DFT results

free-standing (100) slab of tetragonal (P42/nmc) ZrO2 with 8 cation layers, top and bottom surfaces each with 4 H2O added per 37 Å², Miller indices of the 3.6 × 3.6 × 5.2 Å cell by r2SCAN+rVV10 (remark: this method missed its lab check; rough, as the bare film leaves this phase) => average adsorption energy E_ads per H2O molecule, referenced to the clean slab (negative if favourable) -1.206 eV
unsupported (011) nanosheet comprising 8 cationic layers of orthorhombic Pca21-HfO2, polar along c, 1 N_O (positive face) and 1 F_O (negative face) per 37 Å² surface cell by HSE06 on r2SCAN+rVV10 geometries (remark: not checked against measurements; rough, as the bare film leaves this phase) => energy change from the bare film (per pair of charges put on the faces, taking up HF and NH3 and giving off H2O, negative if favorable) 1.793 eV
a free-standing (112) film of 8 cation layers cut from tetragonal (P42/nmc) Hf0.5Zr0.5O2, indexed on a 3.6 × 3.6 × 5.2 Å cell, Hf and Zr in alternate planes, with 1 × (O replaced by 2 F) on each face per 37 Å² cell by one-shot HSE06 on r2SCAN+rVV10 orbitals and geometries (remark: not checked against measurements; the film left that phase as it relaxed, and what it became depends on the search; rough, as the bare film leaves this phase) => E_sub per substitution of 2 F for one O on the pristine slab, using HF and producing H2O (negative when energetically favoured) -3.068 eV
a free-standing (0001) film of 2 cation layers cut from wurtzite (P63mc) GaN, 2×2 cell, with 1 × (N³⁻ added on the positive face and N³⁻ taken off on the negative face) per 35 Å² cell, faces named by its polarization as cut by PBEsol on r2SCAN+rVV10 geometries (remark: not checked against measurements; the film left that phase as it relaxed, and what it became depends on the search; the phase may yet survive in DFT; rough, as the bare film leaves this phase) => per-pair energy of adding charges to the surfaces of the bare film (negative means energetically favourable) 4.240 eV
a free-standing (0001) film of 3 cation layers cut from wurtzite (P63mc) AlN, 2×2 cell, with 3 × (OH⁻ added on the positive face and H⁺ added on the negative face) per 33 Å² cell by LDA on r2SCAN+rVV10 geometries (remark: not checked against measurements; rough, as the bare film leaves this phase) => ΔE_rxn per pair of charges added to the faces (clean-slab reference, H2O consumed, exothermic if negative) -2.941 eV